Computed values

[DFT (PBEsol)] Co3MgO4 (space group P2/m, No. 10), under uniaxial strain of -1.2% in the [010] direction: volume = 8.9 Å³/atom
[GFN1-xTB (tight binding)] GeSi5C2 (space group Pmm2), +0.5% biaxial strain in the (001) plane: calculated smallest direct gap = 0.684 eV